| Compound | Symmetry | System | Method | Remark | Result |
|---|---|---|---|---|---|
| a-InGaZnO4 cooled at a rate of 3 × 10¹² K/s | - | O atom (bonded to 2 In, 1 Ga and 1 Zn; 2.88 Å from the defect) at interstitial H (charge -1; as H on metal; nearest metals Zn at 1.7 Å, In at 1.8 Å, In at 2.8 Å, Ga at 3.3 Å and Zn at 3.5 Å) | HSE06 on r²SCAN geometries | such values missed their lab check; a learned potential made the glass; usually not the lowest form at this charge; the sign means little, as η is near 1 | nuclear quadrupole coupling constant C_Q of ¹⁷O -2.63 MHz |
| the reaction RuO2* → RuO* + O* on Ru(0001) precovered with 15.7 Si per nm² | - | 1.02 nm² cell | rev-vdW-DF2 | this method puts whole depositions too far uphill; the layer is metastable | energy change of the surface reaction, each species adsorbed on its own -0.38 eV |
| bare RuAl(110) | - | C atom (bonded to 2 O, and to Ru of the surface) of intact adsorbed CO2, coverage 1.00 per nm² | PBEsol ΔSCF on r²SCAN+rVV10 geometries | its lab check passed, but had no case like this | C 1s BE (vs. E_F, one-point calibration to experiment) 287.02 eV |
| thermal ALD of rhodium on Rh(111) with [RhCl(PF3)2]2 as the precursor and Si2H6 as the co-reactant | - | doses: 10 Pa for 2 s then 100 Pa for 10 s, with 5 s purges | a mean-field microkinetic model on optB88-vdW//rev-vdW-DF2 (worse than guessing on published processes) | this model missed its lab check; some by-products' volatility is assumed; self-limited growth, with solid Rh2Si favoured | net Rh GPC at 200 °C 30 atoms/nm² |
| SiF2 on the 2×1 reconstructed Si(100) surface terminated by one H per dimer atom | - | 0.85 intact molecules per nm² | HSE06-D3//r²SCAN+rVV10 | not checked against measurements; at best metastable, as a reacted form is lower in r2SCAN+rVV10 | E_slab+ads − E_slab − E_ads,free -0.57 eV |
| gas-phase dissociative ionization e⁻ + SiCl4(PMe3) → SiCl3(PMe3) + Cl⁺ + 2 e⁻ | - | - | B2GP-PLYP-D3(BJ)//ωB97X-D3(BJ) | not checked against measurements | thermochemical threshold at 0 K 17.02 eV |
| gaseous FeI(CO)3⁻ | - | triplet, anion of: tricarbonyliodoiron | B2GP-PLYP-D3(BJ)//ωB97X-D3(BJ) | the singlet is spin-contaminated, so the true gap is probably about twice this; a ground state's spin is unsure; spin-contaminated | electronic energy difference (singlet minus triplet) -0.92 eV |
| YAG (YAG) | Ia-3d | N_O, atoms exchanged with reservoirs of the pure elements | rev-vdW-DF2 with HSE06 band edges | not checked against measurements | defect formation energy with E_F halfway between the VBM and CBM 5.25 eV; ground-state defect charge for E_F − E_V = E_g/2 -1 e |
| crystalline SiGe (F-43m) containing 6.25 Al_Si impurities per hundred Si sites (1.5×10²¹ cm⁻³) | - | ordered alloy supercell, periodic charge-neutral doping, pristine r2SCAN lattice constants, SOC not included | HSE06 on r²SCAN geometries | not checked against measurements | change in VBM energy due to doping, with the host atom cores as reference 0.171 eV; Bloch spectral weight of the VB edge 96 %; fraction of the valence band edge state on aluminum 3.2 %; CBM energy of the doped crystal relative to the pristine CBM, after alignment at the host cores 0.073 eV; spectral weight P_Km(k) of the conduction band edge state 99 %; Al contribution to the conduction band minimum 1.9 % |
| Hf0.5Zr0.5O2:Sc (Pca2₁, 12.5% cation-site substitution, 3.12% of O sites vacant for charge balance) | - | stress-free, one SQS (Hf14Zr14Sc4O62), homogeneous switching, polar layers become spacers and spacers become polar | r2SCAN | not checked against measurements | energy barrier to polarisation reversal, ΔE_b 37.3 meV per formula unit; ΔE(reversed − initial), same dopant site occupancy 26.7 meV per formula unit; ferroelectric polarization P_s along c, half of the total reversal 2P_s 39.2 μC/cm2 |
| Hf0.5Zr0.5O2:Gd (Pca2₁, 12.5% cation-site substitution, 3.12% of O sites vacant for charge balance) | - | σ = 0, Hf14Zr14Gd4O62 SQS (one configuration), monodomain, direction 1 = longest axis, direction 3 = +P defined from the fluorite structure | LDA | not checked against measurements | d33 piezoelectric coefficient -2.2 pm/V; d31 piezoelectric coefficient 3.3 pm/V; d32 piezoelectric coefficient -3.4 pm/V; d15 piezoelectric coefficient 4.5 pm/V; d24 piezoelectric coefficient 13.4 pm/V; effective piezoelectric coefficient d33,f of a clamped film along c -2.30 pm/V |
| clean (-111) facet of m-ZrO2 | - | etch step *Zr + *OH + HBr(g) → *Zr-Br + H2O(g) (HBr turning OH into H2O; once the site has reacted with 1 HBr), surface unit cell of 1.33 nm² | transition-state theory on RPBE//r²SCAN+rVV10 | not checked against measurements | log10 of the pseudo-first-order rate constant in s⁻¹ per free site, from the gas at 1 Torr and 600 °C 1.8 |
| Si2Cl6 on an amorphous SiO2 film surface with [OH] = 4.1 nm⁻² | - | 0.69 intact molecules per nm² | RPBE-D3//r²SCAN+rVV10 | the same calculation in r2SCAN+rVV10 missed its lab check; one small patch, and a learned potential made the glass; the surface is metastable, as it has a lower form | E_slab+ads − E_slab − E_ads,free -0.72 eV |
| clean TiSi2(001) with the C54 structure | - | reaction Hf(NMe2)4 → Hf(NMe2)3* + NMe2* (Hf(NMe2)4 = tetrakis(dimethylamido)hafnium) at a full inhibitor layer of butylphosphonic acid (bound by BuPO3H2 → PC4H10O3* + H*; 3.8 per nm²), 1.57 nm² surface unit cell | optB88-vdW//r²SCAN+rVV10 | not checked against measurements; from a constrained structure, not a true saddle; the slab has a lower form; the top may be a constrained point on the way into the layer | transition-state energy referenced to the reactants at infinite separation 1.00 eV; activation energy from the adsorbed state 2.15 eV; shift of the transition-state energy by the inhibitor, inhibited less uninhibited surface, each at its best site 3.71 eV |
| gas-phase ion-pair formation e⁻ + MgH(vinyl) → Mg(vinyl)⁺ + H⁻ + e⁻ | - | - | CCSD(T)//ωB97X-D3(BJ) | not checked against measurements | thermochemical threshold at 0 K 8.95 eV |
| OH-terminated amorphous HfO2 (6.7 OH nm⁻²) | - | reaction C3H9Si* + H2O → C3H10OSi + H* at a full inhibitor layer of chlorotrimethylsilane (bound by SiMe3Cl + H* → SiC3H9* + HCl; 2.5 per nm²), 1.19 nm² surface unit cell | HSE06-D3(BJ)//r²SCAN+rVV10 | r2SCAN+rVV10 missed its lab check on layers' densities and losses; one patch of a glass that a learned potential made | activation energy from the adsorbed state 2.09 eV; transition-state energy referenced to the reactants at infinite separation 1.20 eV; ΔE_r for forming the adsorbed products from the non-interacting reactants -0.29 eV; energy of the separated products relative to the separated reactants 0.58 eV; desorption energy of the gaseous by-product 0.87 eV |